First-principles data

Compound & Symmetry & Theory & Average volume per atom [A^3/atom] \\
\hline
SrTi₃O₇ & P2₁/m & rigid-ion Morse (force field) & 12.7 \\